Simulation summary

1. MoBi2O6 (space group Cmce): r²SCAN+rVV10 density ρ 8.54 g/cc, energy relative to competing phases 52 meV atom⁻¹, cohesion energy 4.86 eV atom⁻¹; vs lab value: MoBi2O6 (koechlinite, Pca21): density 8.29 g/cm³ (calculated from X-ray cell)
2. Zr3GaO (space group Cmcm): r²SCAN+rVV10 density ρ 7.10 g/cc, energy relative to competing phases -3 meV atom⁻¹, cohesion energy 6.30 eV atom⁻¹, total density of states (TDOS) at EF 0.47 per eV per atom
3. In2Ti2N (space group P-3m1): r²SCAN+rVV10 density ρ 6.97 g/cc, energy relative to competing phases 123 meV atom⁻¹, cohesion energy 4.87 eV atom⁻¹, total density of states (TDOS) at EF 0.85 per eV per atom
4. PbAl12 (space group I4/mmm): r²SCAN density ρ 3.83 g/cc, energy relative to competing phases 127 meV atom⁻¹, cohesion energy 3.41 eV atom⁻¹, total density of states (TDOS) at EF 0.37 per eV per atom
5. Tl2SiSe3 (space group P-1): r²SCAN density ρ 6.21 g/cc, energy relative to competing phases -8 meV atom⁻¹, cohesion energy 3.31 eV atom⁻¹; vs lab value: density 6.49 g/cm³ (triclinic, X-ray density)
6. Ru63Ni (space group Fmm2): r²SCAN density ρ 12.39 g/cc, energy relative to competing phases 8 meV atom⁻¹, cohesion energy 6.26 eV atom⁻¹, total density of states (TDOS) at EF 0.77 per eV per atom
7. BiInTe2 (space group R-3m): r²SCAN density ρ 7.12 g/cc, energy relative to competing phases 63 meV atom⁻¹, cohesion energy 2.60 eV atom⁻¹, total density of states (TDOS) at EF 0.01 per eV per atom
8. Ga2Pd6Gd3 (space group Im-3m): r²SCAN density ρ 9.80 g/cc, energy relative to competing phases 45 meV atom⁻¹, cohesion energy 4.69 eV atom⁻¹, total density of states (TDOS) at EF 0.36 per eV per atom
9. NiZr5Sb3 (space group P63/mcm): r²SCAN density ρ 7.86 g/cc, energy relative to competing phases -38 meV atom⁻¹, cohesion energy 5.32 eV atom⁻¹, total density of states (TDOS) at EF 0.68 per eV per atom
10. GaInCuAgTe4 (space group I-4): r²SCAN+rVV10 density ρ 6.00 g/cc, energy relative to competing phases 5 meV atom⁻¹, cohesion energy 3.19 eV atom⁻¹
11. KMg4P3O12 (space group P-1): r²SCAN density ρ 2.93 g/cc, energy relative to competing phases 11 meV atom⁻¹, cohesion energy 5.40 eV atom⁻¹; vs lab value: KMg4P3O12 (orthorhombic, Pnnm): density 2.898 g/cm³ (X-ray density)
12. Rh2CaO4 (space group Pnma): r²SCAN+rVV10 density ρ 6.86 g/cc, energy relative to competing phases -53 meV atom⁻¹, cohesion energy 5.32 eV atom⁻¹